Calculated properties

When solid Co(C9H15O2)3 (C9H15O2 has SMILES CCCCC(C(C)=O)=C(C)[O-]) (molecular solid, P-1, 2 f.u. per primitive cell) is calculated with rev-vdW-DF2 (remark: this method missed its lab check on differences between like compounds; melting and decomposition are ignored; this method overstates metal-organics' vapor pressures, on average over tenfold; a very soft mode may overstate the entropy and pressure; this functional's sublimation energies depend on the pseudopotentials), the log10 of the vapor pressure in Pa (200 °C) is -0.3. When solid Zn4(C5H9O)4(Et)4 (C5H9O has SMILES [O-]CC1CCC1) (molecular crystal, space group I41/a, 2 formula units per primitive cell) is calculated with r2SCAN-D4//rev-vdW-DF2 (remark: the same calculation in rev-vdW-DF2 missed its lab check on differences between like compounds; melting and decomposition are ignored; this method overstates metal-organics' vapor pressures, on average over tenfold), the log10 of the vapor pressure in Pa (25 °C) is -8.0, the log10 of the vapor pressure in Pa (175 °C) is 2.0, the log10 of the vapor pressure in Pa (225 °C) is 4.0, the log10 of the vapor pressure in Pa (275 °C) is 5.6 and the sublimation temperature at a vapor pressure of 1 Torr is 451 K. When solid Cr(C10H12O2)(CO)3 (C10H12O2 has SMILES CC1(c2ccccc2)OCCO1) (molecular solid, P-1, 2 f.u. per primitive cell) is calculated with rev-vdW-DF2 (remark: this method missed its lab check on differences between like compounds; melting and decomposition are ignored; this method overstates metal-organics' vapor pressures, on average over tenfold; this functional's sublimation energies depend on the pseudopotentials), the log10 of the vapor pressure in Pa (25 °C) is -3.1, the log10 of the vapor pressure in Pa (75 °C) is -0.2, the log10 of the vapor pressure in Pa (125 °C) is 2.0, the log10 of the vapor pressure in Pa (175 °C) is 3.6 and the sublimation temperature at a vapor pressure of 1 Torr is 402 K. We ran r2SCAN+rVV10//rev-vdW-DF2 on solid Mg2(thd)2(dmamp)2 (P-1 phase, molecular solid, 1 formula unit in each primitive cell) (remark: the same calculation in rev-vdW-DF2 missed its lab check on differences between like compounds; melting and decomposition are ignored; a very soft mode may overstate the entropy and pressure) and found that its log10 of the vapor pressure in Pa (25 °C) is -9.3, its log10 of the vapor pressure in Pa (150 °C) is -0.4, its log10 of the vapor pressure in Pa (200 °C) is 1.9, its log10 of the vapor pressure in Pa (250 °C) is 3.7 and its sublimation temperature at a vapor pressure of 1 Torr is 479 K. When solid W(C5H4CMe3)2Cl2 (molecular crystal, space group P21, hypothetical packing copied from the Mo analogue) is calculated with rev-vdW-DF2 (remark: this method missed its lab check on differences between like compounds; melting and decomposition are ignored; this method overstates metal-organics' vapor pressures, on average over tenfold; this functional's sublimation energies depend on the pseudopotentials), the log10 of the vapor pressure in Pa (25 °C) is -8.2, the log10 of the vapor pressure in Pa (200 °C) is 0.9, the log10 of the vapor pressure in Pa (250 °C) is 2.3, the log10 of the vapor pressure in Pa (300 °C) is 3.5 and the sublimation temperature at a vapor pressure of 1 Torr is 515 K. We ran rev-vdW-DF2 on solid C8H18S2Te (SMILES CC(C)(C)S[Te]SC(C)(C)C) (molecular solid, C2/c, 2 f.u. per primitive cell) (remark: this method missed its lab check on differences between like compounds; melting and decomposition are ignored; this functional's sublimation energies depend on the pseudopotentials) and found that its log10 of the vapor pressure in Pa (25 °C) is -1.8, its log10 of the vapor pressure in Pa (50 °C) is -0.4, its log10 of the vapor pressure in Pa (100 °C) is 1.8, its log10 of the vapor pressure in Pa (150 °C) is 3.6 and its sublimation temperature at a vapor pressure of 1 Torr is 380 K. When Cr(C5H5)(CO)3H(s) (molecular solid, P21/c, 4 f.u. per primitive cell) is calculated with r2SCAN-D4//rev-vdW-DF2 (remark: the same calculation in rev-vdW-DF2 missed its lab check on differences between like compounds; melting and decomposition are ignored; this method overstates metal-organics' vapor pressures, on average over tenfold), the log10 of the vapor pressure in Pa (0 °C) is 0.5, the log10 of the vapor pressure in Pa (25 °C) is 1.7, the log10 of the vapor pressure in Pa (50 °C) is 2.8, the log10 of the vapor pressure in Pa (100 °C) is 4.4 and the sublimation temperature at a vapor pressure of 1 Torr is 307 K. We ran rev-vdW-DF2 on solid Zr2(NMe2)8 (molecular crystal, space group C2/c, 2 formula units per primitive cell, hypothetical packing copied from the Hf analogue) (remark: this method missed its lab check on differences between like compounds; melting and decomposition are ignored; this method overstates metal-organics' vapor pressures, on average over tenfold; a very soft mode may overstate the entropy and pressure; this functional's sublimation energies depend on the pseudopotentials) and found that its log10 of the vapor pressure in Pa (-25 °C) is -0.8. We ran r2SCAN-D4//rev-vdW-DF2 on solid In2(C7H17N2O)2(Me)4 (C7H17N2O has SMILES CN(C)CC([O-])CN(C)C) (molecular crystal (P-1, 1 f.u. per primitive cell), disordered crystal modelled with a single ordered arrangement) (remark: the same calculation in rev-vdW-DF2 missed its lab check on differences between like compounds; melting and decomposition are ignored; this method overstates metal-organics' vapor pressures, on average over tenfold; a very soft mode may overstate the entropy and pressure) and found that its log10 of the vapor pressure in Pa (150 °C) is 1.6. When solid K4(OSiMe3)4 (molecular solid, F-43c, 2 f.u. per primitive cell) is calculated with r2SCAN+rVV10//rev-vdW-DF2 (remark: the same calculation in rev-vdW-DF2 missed its lab check on differences between like compounds; melting and decomposition are ignored), the log10 of the vapor pressure in Pa (25 °C) is -11.1, the log10 of the vapor pressure in Pa (175 °C) is -0.2, the log10 of the vapor pressure in Pa (225 °C) is 2.0, the log10 of the vapor pressure in Pa (275 °C) is 3.7 and the sublimation temperature at a vapor pressure of 1 Torr is 502 K. When solid Bi(C7H14NS2)3 (C7H14NS2 has SMILES CCCCN(CC)C(=S)[S-]) (molecular solid, P-1, 2 f.u. per primitive cell) is calculated with r2SCAN+rVV10//rev-vdW-DF2 (remark: the same calculation in rev-vdW-DF2 missed its lab check on differences between like compounds; melting and decomposition are ignored; a very soft mode may overstate the entropy and pressure), the log10 of the vapor pressure in Pa (25 °C) is -22.6, the log10 of the vapor pressure in Pa (350 °C) is 0.7, the log10 of the vapor pressure in Pa (400 °C) is 2.3, the log10 of the vapor pressure in Pa (450 °C) is 3.7 and the sublimation temperature at a vapor pressure of 1 Torr is 667 K.